Compound & Space group & Theory & Result \\
\hline
Hf$_{4}$ON & I4$_{1}$md & DFT (r2SCAN) & interband ε2 (3 eV) 12; interband ε2 (5 eV) 7.6 \\
Ca$_{2}$BN$_{2}$Cl & Pnma & DFT (r2SCAN) & elastic constant (C44) 27.1 GPa; elastic constant (C55) 24.5 GPa; elastic constant (C66) 31.0 GPa \\